Crystal; Symmetry; Case; Method; Remark; net spin moment [μB/atom]; experimental value
LiMnP₂O₇; P2₁, #4; -; PBE+U; -; 0.36; -
CrCl₃; -; freestanding sheet; LDA; -; 0.75; -
CoCu; P63/mmc; -; PBE; -; 0.77; -
Cu₇Co; Pmmm, #47; -; vdW-DF-C09; -; 0.19; -
TaCo₂; I4/mmm, #139; at p = 9 GPa; r²SCAN; -; 0.95; -
CoAg; P-6m2; -; PBE; -; 0.87; -
Cr2I2ClBr3; -; sheet, +0.5% biaxial strain in its plane; HSE06; -; 0.75; -
NaYVO4; Pbcm; -; r²SCAN; -; 0.00; -
CoAl2O4; Fd-3m; -3.6% uniaxial strain along [110], other dimensions held; LDA; -; 0.00; -
CoAg₂Al; P3m1, #156; at p = 10 GPa; RPBE; -; 0.23; -
GeMoTe3; -; sheet; PBE; "not the ground state; doubtful: a missing or small moment may come from starting with too little spin, or none"; 0.02; -
Ti₃Ag; Pm3̄m, #221; (001) biaxial strain, ε = -1%; PBEsol; doubtful: differences from other cells or methods may come from unequal k-meshes, smearings or other settings; 0.00; -
Co₂Pt₃PdSi₃; Amm2, #38; uniaxial [100] strain of +2.25%; PBEsol; -; 0.22; -
K₃CoGe₂O₇; C2/c, #15; -; PBE+U; -; 0.31; -
LaFeAl2O6; R32; -; PBE; not the ground state; 0.50; -
NdOBr; Cmme, #67; uniaxial [100] strain of -0.75%; PBEsol; -; 0.00; -
MnPt5Ni6; P4/mmm; -; WC; -; 0.71; -
Ru2CoNi; P3m1; on the lattice of Ru2IrNi; r²SCAN; -; 0.67; -
CrPbO₄; Cmmm, #65; -; PBEsol; -; 0.33; -
FeO; I-4m2; -; PBE; -; 0.00; -
half-Heusler CoMnSb; -; -; PBE; -; 1.01; saturation moment per atom = 1.33 μB (C1b)
Cu2CdSnO4; P-3m1; +0.75% biaxial strain in the (0001) plane; PW91; -; 0.00; -
Fe₂CoPt; Pmm2, #25; -; PBE; -; 1.96; -
VPt₂S₆; C2/m, #12; keeping the VPt₂Se₆ lattice; PBE+D3(BJ); -; 0.13; -